r2SCAN+rVV10 gives the band of the antisymmetric Hf-O stretch of OH bonded to Hf (mixed with the motion of the slab's own bonds; one mode per cell) at the reacting site before the step O-H* + O-Hf(OH)3* → (O)2Hf(OH)2* + H2O (earlier: HfCl4 binds at O-H and loses Cl as HCl, then H2O replaces the grafted group's Cl with OH, releasing HCl (three times)) on SiO2 (amorphous, surface OH: 4.1 nm⁻²) (cell area 1.5 nm²) (remark: one small patch, and a learned potential made the glass) a mean length of the stretching bonds of 1.928 Å and a Cartesian force constant between the bond's two atoms (along the bond) of 23.4 eV/Å².